Calculated properties

DFT-r2SCAN gives TiSnF6 (C2/c) an energy above the hull (EAH) of 7 meV/atom, a cohesive energy of 4.85 eV per atom, a density ρ of 3.96 g/cm3 and a ΔE$_f$ with SOC of -3.198 eV per atom. r2SCAN+rVV10 predicts that Ni2SnTe2 (P63/mmc) has a reflectivity (450 nm) of 53 %, a reflectivity (550 nm) of 52 %, a reflectivity (633 nm) of 47 % and a reflectivity (650 nm) of 48 %. DFT-r2SCAN predicts that Nb$_3$Ni (No. 65) has a 4d-projected electron count per Nb site in the occupied bands of 4.3, a niobium 4d band centre (filled states only, Fermi level at zero) of -1.92 eV, a 3d-projected electron count per Ni site in the occupied bands of 8.8 and a nickel 3d band centre (filled states only, Fermi level at zero) of -2.11 eV. DFT-r2SCAN gives YIrCu (No. 74) a bulk elastic modulus of 153 GPa. r2SCAN+U+rVV10 gives MgCo$_5$MnO$_{12}$ (No. 1) a 3d-projected electron count per Co site in the occupied bands of 7.0, an occupied Co 3d band centre relative to the VBM of -2.89 eV, a 3d-projected electron count per Mn site in the occupied bands of 4.8, an occupied Mn 3d band centre relative to the VBM of -3.98 eV, a 2p-projected electron count per O site in the occupied bands of 4.9 and an occupied O 2p band centre relative to the VBM of -3.20 eV. DFT-r2SCAN predicts that SrCu$_2$ (No. 12) has a 3d-projected electron count per Cu site in the occupied bands of 9.8 and a copper 3d band centre (filled states only, Fermi level at zero) of -2.97 eV. DFT-r2SCAN gives Mn3Pt7 (C2/m) an elastic stiffness constant C$_{46}$ of -2.7 GPa. DFT-r2SCAN gives TiPd$_{12}$Sn$_3$ (No. 123) a 3d-projected electron count per Ti site in the occupied bands of 2.6, a titanium 3d band centre (filled states only, Fermi level at zero) of -2.67 eV, a 4d-projected electron count per Pd site in the occupied bands of 9.3, a palladium 4d band centre (filled states only, Fermi level at zero) of -3.02 eV, a 5s-projected electron count per Sn site in the occupied bands of 1.4 and a tin 5s band centre (filled states only, Fermi level at zero) of -7.74 eV. DFT-r2SCAN gives Sc$_5$Mg$_2$Pd$_2$Au (No. 127) a hyperbolic window width of 0.00 eV and a mean ε2 over 800–2500 nm (interband only, no Drude term) of 40. DFT-HSE06 predicts that ordered NbSe$_{0.5}$S$_{1.5}$ (No. 156) has a size of the largest magnetic moment inside any niobium atomic sphere of 0.52 μB. r2SCAN+U gives MnPO$_4$ (No. 15) a Néel temperature of 11 K, a mean-field transition temperature T$_{MF}$ of 25 K and a Weiss constant θ of -13 K. In the lab, MnPO4 (phase not stated) shows a Curie-Weiss temperature of -53 K. DFT-r2SCAN gives AgSb (No. 12) an unscreened Drude plasma energy of 6.74 eV, a minimum unscreened ħω_p over polarizations of 4.84 eV, a lowest plasmon frequency of 11.31 eV, a solar absorptivity of the opaque material of 39 %, a luminous transmittance of a 10 nm thick film of 31 % and a hyperbolic window width of 0.20 eV. DFT-r2SCAN gives Sr$_2$Fe$_2$P$_2$N (No. 12) an elastic stiffness constant C$_{11}$ of 167 GPa, an elastic stiffness constant C$_{12}$ of 25.5 GPa, an elastic stiffness constant C$_{13}$ of 35.4 GPa, an elastic stiffness constant C$_{22}$ of 144 GPa, an elastic stiffness constant C$_{23}$ of 45.0 GPa and an elastic stiffness constant C$_{33}$ of 104 GPa. DFT-r2SCAN gives L12 NbZn$_3$ a DOS at the Fermi level of 0.32 per eV per atom. r2SCAN+U gives K$_2$LaPu$_3$O$_{12}$ (No. 12) a saturation magnetic polarisation J$_s$ of 0.12 T. r2SCAN+rVV10 predicts that C$_{14}$H$_{16}$N$_2$OPd (No. 2) has an O-site V$_{zz}$ of -15.6 ×10²¹ V/m², an electric field gradient asymmetry η at the oxygen nucleus of 0.11, an absolute value of eQV_zz/h at the oxygen nucleus of 9.68 MHz and a highest O NQR frequency of 2.90 MHz.